Computed values

When Li2CaBr4 in C2/m is calculated with r²SCAN+rVV10, the Br a-axis RMS displacement at 298 K is 0.168 angstrom, the RMS atomic displacement (Br, b axis, 298 K) is 0.159 angstrom and the u_rms of Br along c at 298 K is 0.175 angstrom. We ran r²SCAN+rVV10 on NaGaCl4 in P212121 and found that its Cl a-axis RMS displacement at 298 K is 0.165 angstrom, its RMS atomic displacement (Cl, b axis, 298 K) is 0.172 angstrom and its u_rms of Cl along c at 298 K is 0.173 angstrom. When RbAgZrSeS2 in P21/m is calculated with r²SCAN+rVV10, the Rb a-axis RMS displacement at 298 K is 0.134 angstrom, the RMS atomic displacement (Rb, b axis, 298 K) is 0.123 angstrom, the u_rms of Rb along c at 298 K is 0.146 angstrom, the Ag a-axis RMS displacement at 298 K is 0.156 angstrom, the RMS atomic displacement (Ag, b axis, 298 K) is 0.119 angstrom and the u_rms of Ag along c at 298 K is 0.128 angstrom. When ZnIn2CrO6 in P1 is calculated with r²SCAN+U, the Cr a-axis RMS displacement at 298 K is 0.062 angstrom, the RMS atomic displacement (Cr, b axis, 298 K) is 0.063 angstrom, the u_rms of Cr along c at 298 K is 0.064 angstrom, the O a-axis RMS displacement at 298 K is 0.074 angstrom, the RMS atomic displacement (O, b axis, 298 K) is 0.073 angstrom and the u_rms of O along c at 298 K is 0.080 angstrom. We ran r²SCAN on brannerite-type ZnV2O6 and found that its Zn a-axis RMS displacement at 298 K is 0.108 angstrom, its RMS atomic displacement (Zn, b axis, 298 K) is 0.126 angstrom, its u_rms of Zn along c at 298 K is 0.085 angstrom, its V a-axis RMS displacement at 298 K is 0.079 angstrom, its RMS atomic displacement (V, b axis, 298 K) is 0.063 angstrom and its u_rms of V along c at 298 K is 0.074 angstrom. We ran r²SCAN on Ba2Cu2HfS5 in C2/m and found that its Hf a-axis RMS displacement at 298 K is 0.096 angstrom, its RMS atomic displacement (Hf, b axis, 298 K) is 0.096 angstrom, its u_rms of Hf along c at 298 K is 0.092 angstrom, its S a-axis RMS displacement at 298 K is 0.094 angstrom, its RMS atomic displacement (S, b axis, 298 K) is 0.091 angstrom and its u_rms of S along c at 298 K is 0.093 angstrom. We ran r²SCAN+rVV10 on C2H3BF4LiN in P21/c and found that its Li a-axis RMS displacement at 298 K is 0.180 angstrom, its RMS atomic displacement (Li, b axis, 298 K) is 0.183 angstrom, its u_rms of Li along c at 298 K is 0.173 angstrom, its B a-axis RMS displacement at 298 K is 0.170 angstrom, its RMS atomic displacement (B, b axis, 298 K) is 0.177 angstrom and its u_rms of B along c at 298 K is 0.165 angstrom. When Ca4CeN4 in C2/m is calculated with r²SCAN, the N a-axis RMS displacement at 298 K is 0.095 angstrom, the RMS atomic displacement (N, b axis, 298 K) is 0.091 angstrom and the u_rms of N along c at 298 K is 0.092 angstrom. When BaV4O9 in P2/c is calculated with r²SCAN+U, the Ba a-axis RMS displacement at 298 K is 0.107 angstrom, the RMS atomic displacement (Ba, b axis, 298 K) is 0.098 angstrom, the u_rms of Ba along c at 298 K is 0.117 angstrom, the V a-axis RMS displacement at 298 K is 0.077 angstrom, the RMS atomic displacement (V, b axis, 298 K) is 0.063 angstrom and the u_rms of V along c at 298 K is 0.064 angstrom. When scheelite LuVO4 is calculated with r²SCAN, the u_rms of Lu along c at 298 K is 0.063 angstrom, the square root of the mean-square displacement (MSD) of Lu along an axis normal to c at 298 K is 0.066 angstrom, the u_rms of V along c at 298 K is 0.069 angstrom, the square root of the mean-square displacement (MSD) of V along an axis normal to c at 298 K is 0.058 angstrom, the u_rms of O along c at 298 K is 0.081 angstrom and the square root of the mean-square displacement (MSD) of O along an axis normal to c at 298 K is 0.081 angstrom. When SrB2O4 in P21/c is calculated with r²SCAN, the Sr a-axis RMS displacement at 298 K is 0.074 angstrom, the RMS atomic displacement (Sr, b axis, 298 K) is 0.081 angstrom, the u_rms of Sr along c at 298 K is 0.076 angstrom, the B a-axis RMS displacement at 298 K is 0.070 angstrom, the RMS atomic displacement (B, b axis, 298 K) is 0.063 angstrom and the u_rms of B along c at 298 K is 0.063 angstrom. We ran r²SCAN+rVV10 on YCu2ScTe4 in P2/m and found that its Sc a-axis RMS displacement at 298 K is 0.124 angstrom, its RMS atomic displacement (Sc, b axis, 298 K) is 0.107 angstrom, its u_rms of Sc along c at 298 K is 0.111 angstrom, its Te a-axis RMS displacement at 298 K is 0.102 angstrom, its RMS atomic displacement (Te, b axis, 298 K) is 0.103 angstrom and its u_rms of Te along c at 298 K is 0.109 angstrom. We ran r²SCAN on Cu2MnInS4 in I-42m and found that its u_rms of S along c at 298 K is 0.102 angstrom and its square root of the mean-square displacement (MSD) of S along an axis normal to c at 298 K is 0.104 angstrom. When β-WCl6 is calculated with r²SCAN+rVV10, the u_rms of W along c at 298 K is 0.136 angstrom, the square root of the mean-square displacement (MSD) of W along an axis normal to c at 298 K is 0.129 angstrom, the u_rms of Cl along c at 298 K is 0.170 angstrom and the square root of the mean-square displacement (MSD) of Cl along an axis normal to c at 298 K is 0.168 angstrom. When AgCr(PO4)2 in P-1 is calculated with r²SCAN+U, the P a-axis RMS displacement at 298 K is 0.069 angstrom, the RMS atomic displacement (P, b axis, 298 K) is 0.065 angstrom, the u_rms of P along c at 298 K is 0.076 angstrom, the O a-axis RMS displacement at 298 K is 0.094 angstrom, the RMS atomic displacement (O, b axis, 298 K) is 0.089 angstrom and the u_rms of O along c at 298 K is 0.099 angstrom. When gamma-Cu2V2O7 is calculated with r²SCAN, the O a-axis RMS displacement at 298 K is 0.106 angstrom, the RMS atomic displacement (O, b axis, 298 K) is 0.107 angstrom and the u_rms of O along c at 298 K is 0.109 angstrom.